When BaSrCdO3 (space group Imm2) is calculated with DFT (PBEsol), the theoretical smallest direct gap is 0.819 eV.